First-principles data

- Mn1 P1 Rh1 in P6̄2m, #189, Cl incorporated on the P sublattice (next to 3 Mn and 6 Rh), 1 in every 9 substituted: HSE06 hybrid DFT density of states within about 0.4 eV of the Fermi level 0.311 states/eV per atom, spin polarisation near the Fermi level 20.01 %, net spin moment of the cell 35.96 μB, largest spin moment on one atom 4.239 μB
- Au1 Ni1 Sb1 Sn1 in P3m1, #156: WC density of states within about 0.4 eV of the Fermi level 0.463 states/eV per atom